DFT results

compound	symmetry	observed	method	incompressibility [GPa]
Na4GeO3	Cc, no. 9	-	SevenNet-0 (machine-learned potential)	33
CdO	F-43m, no. 216	CdO (monteponite, Fm-3m): bulk modulus 148 GPa (isothermal)	SevenNet-l3i5 (machine-learned potential)	100
BeAlGaO4	P2_1/m, no. 11	-	MACE-MPA-0 (machine-learned potential)	146
BaSrZrTiO6	Pmmm, no. 47	-	SevenNet-0 (machine-learned potential)	160
NiPtCd2Al8	P2/m	-	PET-OMat-S (machine-learned potential)	80
fcc Al	-	bulk modulus 77 GPa (polycrystal, rolled)	PBE	78
Mg4SnGeSi2N8	P1	-	PBEsol	157
ScInO3	R3c, no. 161	-	PBE	162
Cd2SiGeAs4	I-4, no. 82	-	SevenNet-0 (machine-learned potential)	53
Zn8Se2Te5S	Pm	-	PET-MAD-S 1.6 (machine-learned potential)	52
Zr6FeS2	P-62m, no. 189	-	MACE-MPA-0 (machine-learned potential)	151
CuOsO3	R-3c, no. 167	-	SevenNet-0 (machine-learned potential)	205